First-principles data

| compound | symmetry | system | theory | remark | result |
|---|---|---|---|---|---|
| Ta2NbW3Mo6 | Immm | - | DFT-PBEsol | - | cell volume per atom 16 Å³/atom |
| Ag2CdSiSSe3 | Cm | (010) surface, 8.2 Å film | DFT-r2SCAN | - | valence band maximum below the vacuum level 6.0 eV |
| Zr4NiBi2 | I4/mcm, tetragonal | (1 0 1) face, d_slab = 11.5 Å | DFT-HSE06 | - | calculated energy gap 0.0 eV |
| Sc4Pd5Ag | P4/mmm, tetragonal | (1 1 0) face, d_slab = 7.0 Å | DFT-HSE06 | - | E_vac − E_F 3.8 eV |
| RuRhPt2Al4 | P4mm, tetragonal | - | mBEEF | doubtful: it includes the strain energy of another functional's geometry | enthalpy of formation -1.1 eV atom⁻¹ |
| orthorhombic YMnSi (yttrium manganese silicide) | Pnma, #62 | neutral antisite yttrium on the manganese sublattice, supercell of 24 atoms | DFT-r2SCAN | - | average outward breathing displacement of the defect's nearest neighbours 0.158 Å; maximum change in position of a host atom 0.175 Å |
| TiTaNi2Al4 | Pmm2, orthorhombic | - | optB86b-vdW | - | N(E) within ~0.4 eV of E_F 0.730 states/eV per atom |
| Li3Ag8 | C2/m, monoclinic | - | DFT-PBEsol | - | N(E) within ~0.4 eV of E_F 0.273 states/eV per atom |
| CsAcS2 | R3m, rhombohedral | (11-20) face, d_slab = 4.4 Å | DFT-PBEsol | - | calculated minimum direct band gap 2.572 eV |
| K2Mg3SiP4 | C2, monoclinic | Cu_Mg (site 1 of 3), site fraction 1/9 | r²SCAN+SOC | - | energy of substitution 1.8 eV |
| NbCo4Ni | F-43m, cubic | Hf_Nb, site fraction 1/4 | DFT-HSE06 | doubtful: the cells may be in different spin or electronic states, so their differences needn't come from the stated change | N(E) within ~0.4 eV of E_F 0.418 states/eV per atom; spin polarization near the Fermi level -21.30 %; total spin moment m_s of the cell 27.17 Bohr magnetons; largest on-site spin moment 1.970 Bohr magnetons |
| InGaPAs | P-4m2, tetragonal | - | DFT-HSE06 | - | cell parameter a 4.084 Å; unit-cell edge length c 11.63 Å |